Calculated properties

trigonal CaCl6CsSb (space group P312, No. 149), -0.5% (0001) biaxial strain by HSE06 => (0001) out-of-plane strain 0.689 %
rhombohedral B2GaLuO6 (space group R-3, No. 148), +1.5% (0001) biaxial strain by r²SCAN => (0001) out-of-plane strain -1.488 %
trigonal Hf2Sn3Te10 (space group P-3m1, No. 164), +1% (0001) biaxial strain by r2SCAN+D3(BJ) => (0001) out-of-plane strain -1.189 %
trigonal MgO3Zn2 (space group P-3m1, No. 164), +0.8% (0001) biaxial strain by HSE06 => (0001) out-of-plane strain -0.500 %
rhombohedral GaMg2NiO6 (space group R3, No. 146), +0.5% (0001) biaxial strain by r²SCAN => (0001) out-of-plane strain -0.486 %
Ge3S2Te4 (space group P3m1), -0.5% biaxial strain in the (0001) plane by r2SCAN+rVV10 => (0001) out-of-plane strain 0.356 %
trigonal SSb (space group P-3m1, No. 164), -1% (0001) biaxial strain by r2SCAN+D3(BJ) => (0001) out-of-plane strain 1.662 %
Hf2CN4 (space group P-3m1), +1% biaxial strain in the (0001) plane by HSE06 => (0001) out-of-plane strain -0.650 %